First-principles data

- pristine (111) facet of Al, ordered monolayer of the alcohol C18H38O (R-OH → RO* + ½ H2, R = octadecyl), 3.63 molecules per nm², 1 per cell: BEEF-vdW on rev-vdW-DF2 geometries (remark: not checked against measurements) bare-substrate work function 4.29 eV
- bare θ-TaN(0001), ending in Ta, ordered monolayer of the amine C6H7N (R-NH2 → RNH2*, R = phenyl), 3.36 molecules per nm², 1 per cell: r2SCAN+rVV10 on rev-vdW-DF2 geometries (remark: not checked against measurements) bare-substrate work function 5.25 eV